{"compound": "amorphous In-Zn-O with In:Zn = 2:1", "system": "Zn atom (neighbours O at 1.88, 1.91, 2.03 and 2.17 Å; nearest metal In at 3.05 Å; 3.6 Å from the defect) at an O vacancy (charge +2; the missing O was bonded to 3 In; nearest metals In at 2.1 Å, In at 2.5 Å, In at 2.8 Å, Zn at 3.0 Å and Zn at 3.3 Å)", "method": "r²SCAN ΔSCF", "remark": "not checked against measurements; a learned potential made the glass; includes a lasting rearrangement of the glass; without the cell's charged background, about 0.2 eV higher per unit of positive charge", "E_B(Zn 2p) − ⟨E_B(Zn 2p, defect-free film)⟩ [eV]": 0.08}
{"compound": "reaction Ir(cod)(Cp)* → Ir(cod)* + (Cp)* on Ir(211) precovered with 7.7 O per nm²", "system": "1.82 nm² cell, cod: 1,5-cyclooctadiene", "method": "r²SCAN+rVV10//rev-vdW-DF2", "remark": "the same calculation in rev-vdW-DF2 missed its lab check on clean surfaces' barriers; DFT didn't follow the whole path", "forward activation barrier from the adsorbed reactant [eV]": 0.93}
{"compound": "free-standing (011) slab of antipolar orthorhombic (Pbca) Hf₀.₅Zr₀.₅O₂ with 8 cation layers", "system": "hkl relative to a 10.0 Å × 5.2 Å × 5.1 Å cell, alternating Hf and Zr cation planes, each surface covered with 6 H₂O per 73 Å² cell", "method": "r²SCAN+rVV10", "remark": "this method missed its lab check", "γ_surf (mean of both faces, relative to the crystal and free H2O at 0 K) [J m-2]": -0.10, "average adsorption energy E_ads per H₂O molecule, referenced to the clean slab (negative if favourable) [eV]": -1.644}
{"compound": "amorphous multicomponent oxide with In, Ga and Zn cations in a mole ratio of 2:1:3", "system": "Zn atom (bonded to 4 O at 1.90 to 1.98 Å), defect-free, melt-quenched sample 7", "method": "HSE06 on r²SCAN geometries", "remark": "such values missed their lab check; a learned potential made the glass", "zinc-67 quadrupolar coupling C_Q [MHz]": 12.0}